DFT results

With PET-MAD-S 1.6 (machine-learned potential), we obtain for TaNb3S8 in Cmmm a formation energy of -1.07 eV/atom.